{"compound": "hydroxylated (-111) facet of m-HfO2 bearing 2.3 terminal and 2.3 bridging OH groups plus 2.3 adsorbed H2O per nm²", "system": "Cl atom (bonded to Hf; accepting 2 H bonds from O) of intact adsorbed HfCl4, surface coverage 0.76 nm⁻²", "method": "PBEsol ΔSCF on r²SCAN+rVV10 geometries", "remark": "not checked against measurements; a bond of the surface opens", "Cl 2p3/2 XPS chemical shift referenced to the Cl atom bonded to Hf in the free HfCl4 molecule [eV]": -2.52}